First-principles data

DFT-LDA predicts that Y4Bi3As (Pm-3m) (remark: doubtful: it includes the strain energy of another functional's geometry) has a formation energy referenced to the Fm-3m phases of YAs and YBi of 64.55 meV per atom.